DFT results

Within r²SCAN+rVV10, a surface O atom (bonded to Hf, and to Si of the adsorbate; accepting an H bond from O; level with the adsorbate-free surface's top heavy atom) beside the adsorbed product of the step O-H* + SiMe2(NMe2)2 → O-SiMe2(NMe2)* + HNMe2 on hydroxylated monoclinic HfO2(-111) surface (2.3 terminal OH/nm², 2.3 bridging OH/nm²) (coverage 0.76 per nm²) (remark: the product may have lower forms) is found to have a d(O–Hf) of 2.04 Å, an O(surface)-Si(adsorbate) bond distance of 1.62 Å and a H···acceptor distance of the hydrogen bond accepted from O of 2.09 Å.